With MS0, we obtain for CuZnGa₂ intermetallic (Cmcm, no. 63) (-3% biaxial strain in the (010) plane, other dimensions held) a theoretical band gap of 0.0 eV.
Calculations on BaPdZn3 (Pm-3m) (at 2 GPa) with HSEsol yield a theoretical band gap of 0.0 eV.
With SCAN+rVV10, we obtain for strontium platinum silicide (Sr₂Pt₆Si) (C2/m, no. 12) (+3% uniaxial strain along [100]) a density of states within about 0.2 eV of the Fermi level of 0.330 states/eV per atom.
Calculations on NiCo₆Pt intermetallic (P-6m2, no. 187) with r²SCAN+rVV10 yield a net magnetic moment of 1.5 μB per atom.
Calculations on Mg2Pb3Se3S2 (Imm2) (-0.75% uniaxial strain along [100]) with OFR2 yield a theoretical band gap of 0.8 eV.
Calculations on Hg₂Mn₂SeTe₃ (P3m1, no. 156) (on the lattice of Hg2Zn2SeTe3) with DFT-r2SCAN yield a net magnetic moment of 1.2 μB per atom.
Calculations on zirconium iridium platinum silicide (Zr₂IrPt₃Si₄) (P-4m2, no. 115) with PET-OMat-S (machine-learned potential) yield a bulk modulus of 188 GPa.
With DFT-HSE06, we obtain for La2AsPO8 (I-4) (+1% uniaxial strain along [100]) a theoretical band gap of 6.4 eV.
Calculations on Pt₄Ag₂InGa intermetallic (P4/mmm, no. 123) with DFT-PBEsol yield a volume of 16 Å³ per atom.
Calculations on BiSb₅Te₉ (P3m1, no. 156) with r²SCAN+D3(BJ) yield a hole mass (harmonic mean over directions) of 0.091 m_e, a shear modulus (Hill average) of 20.22 GPa, a Young's modulus (Hill average) of 49.72 GPa, an elastic constant C11 of 75.81 GPa and an elastic constant C12 of 18.71 GPa.
Calculations on FeIr₄In₃ intermetallic (P4/mmm, no. 123) (on the lattice of FeIr4Al3) with DFT (LDA) yield a net magnetic moment of 0.5 μB per atom.
Calculations on tantalum nickel telluride (TaNiTe₅) (Cmcm, no. 63) with r²SCAN+rVV10 yield a bulk modulus of 37 GPa.
Calculations on copper tin zinc oxide (Cu₂Sn₃ZnO₆) (P4mm, no. 99) with DFT-r2SCAN yield a density of states within about 0.4 eV of the Fermi level of 0.233 states/eV per atom.
With vdW-DF-C09, we obtain for LaCu5 (F-43m) a Poisson's ratio (Hill average) of 0.349, a longitudinal speed of sound in a polycrystal of 4.586 km/s, a transverse speed of sound in a polycrystal of 2.207 km/s and an elastic Debye temperature of 302.7 K. In experiments on LaCu5 (Haucke compound, P6/mmm), the Debye temperature is 258.9 K (polycrystal, calorimetric, low-temperature calorimetry).
With PET-MAD-S 1.6 (machine-learned potential), we obtain for potassium sodium lithium phosphide (K₈NaLi₃P₄) (Imm2, no. 44) a volume of 29 Å³ per atom.
With DFT-r2SCAN, we obtain for PdSnTeSe₃ (P2₁, no. 4) (+2% uniaxial strain along [010], other dimensions held) an energy relative to the unstrained cell of 2.605 meV/atom and a uniaxial stress, positive in tension of 1.543 GPa.